First-principles data

r2SCAN meta-GGA gives Cd1 Cu2 S4 Si1 (I-42m) an average frequency weighted by the Cu partial VDOS of 112 1/cm, an average frequency weighted by the Cd partial VDOS of 96 1/cm, an average frequency weighted by the Si partial VDOS of 379 1/cm and an average frequency weighted by the S partial VDOS of 278 1/cm.

r2SCAN+rVV10 gives K1 S2 Y1 (R-3m) an average frequency weighted by the K partial VDOS of 131 1/cm, an average frequency weighted by the Y partial VDOS of 149 1/cm and an average frequency weighted by the S partial VDOS of 222 1/cm.

r2SCAN meta-GGA gives Ga1 Mn1 Ni2 (I4/mmm) an average frequency weighted by the Ni partial VDOS of 187 1/cm, an average frequency weighted by the Mn partial VDOS of 215 1/cm and an average frequency weighted by the Ga partial VDOS of 177 1/cm.

r2SCAN+rVV10 predicts that Cs2 S1 (Pnma) has an average frequency weighted by the Cs partial VDOS of 57 1/cm and an average frequency weighted by the S partial VDOS of 142 1/cm.

r2SCAN+U gives O8 P2 Sb1 V1 (P21/m) an average frequency weighted by the V partial VDOS of 291 1/cm, an average frequency weighted by the Sb partial VDOS of 145 1/cm, an average frequency weighted by the P partial VDOS of 633 1/cm and an average frequency weighted by the O partial VDOS of 504 1/cm.

r2SCAN+rVV10 predicts that Hg1 N1 O2 (P21/c) has an average frequency weighted by the Hg partial VDOS of 72 1/cm, an average frequency weighted by the N partial VDOS of 666 1/cm and an average frequency weighted by the O partial VDOS of 428 1/cm.

r2SCAN meta-GGA gives B2 WMo an average frequency weighted by the W partial VDOS of 148 1/cm and an average frequency weighted by the Mo partial VDOS of 218 1/cm.

r2SCAN meta-GGA gives η-MgZn2 an average frequency weighted by the Mg partial VDOS of 195 1/cm and an average frequency weighted by the Zn partial VDOS of 137 1/cm.

r2SCAN+U predicts that Fe14O15 (P-1) has an average frequency weighted by the Fe partial VDOS of 204 1/cm and an average frequency weighted by the O partial VDOS of 388 1/cm.

r2SCAN meta-GGA predicts that Eu2BN2Br (R-3m) has an average phonon frequency of 335 1/cm, an equivalent Debye temperature for the first phonon frequency moment of 642 K, a largest frequency gap in the phonon band structure of 641 1/cm, a vibrational zero-point energy of 62.3 meV/atom and a gravimetric heat capacity at constant volume (298 K) of 0.284 J g⁻¹ K⁻¹.

r2SCAN meta-GGA gives Lu2 O7 Ru2 (Fd-3m) an average phonon frequency of 349 1/cm, an equivalent Debye temperature for the first phonon frequency moment of 670 K, a largest frequency gap in the phonon band structure of 20 1/cm, a vibrational zero-point energy of 64.9 meV/atom and a gravimetric heat capacity at constant volume (298 K) of 0.318 J g⁻¹ K⁻¹.

r2SCAN meta-GGA gives Ni1 Pb1 Y1 (Pnma) an average frequency weighted by the Y partial VDOS of 125 1/cm, an average frequency weighted by the Ni partial VDOS of 138 1/cm and an average frequency weighted by the Pb partial VDOS of 95 1/cm.

r2SCAN meta-GGA gives brownmillerite Sr2In2O5 an average frequency weighted by the Sr partial VDOS of 134 1/cm, an average frequency weighted by the In partial VDOS of 175 1/cm and an average frequency weighted by the O partial VDOS of 368 1/cm.

r2SCAN meta-GGA predicts that As2 Mg1 Zn2 (P-3m1) has an average frequency weighted by the Mg partial VDOS of 161 1/cm, an average frequency weighted by the Zn partial VDOS of 131 1/cm and an average frequency weighted by the As partial VDOS of 153 1/cm.

r2SCAN meta-GGA gives Cd1 Mg1 O8 Pu2 (Cmmm) an average frequency weighted by the Mg partial VDOS of 267 1/cm, an average frequency weighted by the Cd partial VDOS of 134 1/cm, an average frequency weighted by the Pu partial VDOS of 159 1/cm and an average frequency weighted by the O partial VDOS of 381 1/cm.

r2SCAN meta-GGA gives Pd1 Pt1 S2 (Pmna) an average frequency weighted by the Pd partial VDOS of 156 1/cm, an average frequency weighted by the Pt partial VDOS of 123 1/cm and an average frequency weighted by the S partial VDOS of 345 1/cm.

r2SCAN meta-GGA gives cattierite (CoS2) an average frequency weighted by the Co partial VDOS of 209 1/cm and an average frequency weighted by the S partial VDOS of 294 1/cm.

r2SCAN meta-GGA predicts that Co7 Ge6 Ti4 (Im-3m) has an average frequency weighted by the Ti partial VDOS of 199 1/cm, an average frequency weighted by the Co partial VDOS of 215 1/cm and an average frequency weighted by the Ge partial VDOS of 206 1/cm.

r2SCAN meta-GGA gives O9 Si3 Sr1 Zr1 (P-6c2) an average frequency weighted by the Sr partial VDOS of 106 1/cm, an average frequency weighted by the Zr partial VDOS of 231 1/cm, an average frequency weighted by the Si partial VDOS of 598 1/cm and an average frequency weighted by the O partial VDOS of 504 1/cm.

r2SCAN meta-GGA gives Ca1 O2 S1 Sn1 (P4mm) an average frequency weighted by the Ca partial VDOS of 213 1/cm, an average frequency weighted by the Sn partial VDOS of 193 1/cm, an average frequency weighted by the O partial VDOS of 427 1/cm and an average frequency weighted by the S partial VDOS of 227 1/cm.

r2SCAN meta-GGA gives O2 Rb1 Yb1 (R-3m) an average frequency weighted by the Rb partial VDOS of 102 1/cm, an average frequency weighted by the Yb partial VDOS of 134 1/cm and an average frequency weighted by the O partial VDOS of 359 1/cm.

r2SCAN+rVV10 gives Cd1 Hg2 S2 Se1 (Cmc21) an average frequency weighted by the Hg partial VDOS of 56 1/cm, an average frequency weighted by the Cd partial VDOS of 98 1/cm, an average frequency weighted by the Se partial VDOS of 147 1/cm and an average frequency weighted by the S partial VDOS of 241 1/cm.

r2SCAN+U gives Bi12 Fe1 O20 (I222) an average frequency weighted by the Bi partial VDOS of 103 1/cm, an average frequency weighted by the Fe partial VDOS of 291 1/cm and an average frequency weighted by the O partial VDOS of 358 1/cm.

r2SCAN meta-GGA gives Al2 O3 (C2/m) an average frequency weighted by the Al partial VDOS of 449 1/cm and an average frequency weighted by the O partial VDOS of 520 1/cm.

r2SCAN meta-GGA gives Al1 Ge1 Na1 (P4/nmm) an average phonon frequency of 180 1/cm, an equivalent Debye temperature for the first phonon frequency moment of 345 K, a largest frequency gap in the phonon band structure of 16 1/cm, a vibrational zero-point energy of 33.4 meV/atom and a gravimetric heat capacity at constant volume (298 K) of 0.568 J g⁻¹ K⁻¹.

r2SCAN meta-GGA predicts that Ag1 C4 Mg3 O12 (C2) has an average phonon frequency of 570 1/cm, an equivalent Debye temperature for the first phonon frequency moment of 1093 K, a largest frequency gap in the phonon band structure of 255 1/cm, a vibrational zero-point energy of 106.0 meV/atom and a gravimetric heat capacity at constant volume (298 K) of 0.729 J g⁻¹ K⁻¹.

r2SCAN meta-GGA predicts that SrIrGe3 (I4mm) has an average frequency weighted by the Sr partial VDOS of 118 1/cm, an average frequency weighted by the Ir partial VDOS of 126 1/cm and an average frequency weighted by the Ge partial VDOS of 153 1/cm.

r2SCAN meta-GGA gives Ga1 Pd2 Y1 (Pnma) an average frequency weighted by the Y partial VDOS of 122 1/cm, an average frequency weighted by the Pd partial VDOS of 117 1/cm and an average frequency weighted by the Ga partial VDOS of 173 1/cm.

r2SCAN meta-GGA gives Pt2 Ta1 (Cmcm) an average frequency weighted by the Ta partial VDOS of 129 1/cm and an average frequency weighted by the Pt partial VDOS of 109 1/cm.

r2SCAN+rVV10 gives Li1 O8 (R-3m) an average frequency weighted by the Li partial VDOS of 305 1/cm and an average frequency weighted by the O partial VDOS of 379 1/cm.

r2SCAN+rVV10 gives Bi1 Ca2 O1 Sb1 Sr2 (I4mm) an average frequency weighted by the Sr partial VDOS of 106 1/cm, an average frequency weighted by the Ca partial VDOS of 190 1/cm, an average frequency weighted by the Bi partial VDOS of 77 1/cm, an average frequency weighted by the Sb partial VDOS of 102 1/cm and an average frequency weighted by the O partial VDOS of 286 1/cm.

r2SCAN+U predicts that Ruddlesden-Popper Sr3Mn2O7 has an average frequency weighted by the Sr partial VDOS of 152 1/cm, an average frequency weighted by the Mn partial VDOS of 318 1/cm and an average frequency weighted by the O partial VDOS of 394 1/cm.